According to ωB97M-V//ωB97X-D3(BJ), gaseous IrMe(CO)3 (name: tricarbonyl(methyl)iridium) has a C-centred 2p character of the orbital holding the additional electron in the structurally relaxed anion of 62 %, an O-centred 2p character of the orbital holding the additional electron in the structurally relaxed anion of 24 %, a share of the attached electron's orbital in the relaxed anion not accounted for by the isolated atoms' occupied shells of 10 % and an rms radius of the added electron's orbital at the anion equilibrium geometry of 2.4 Å.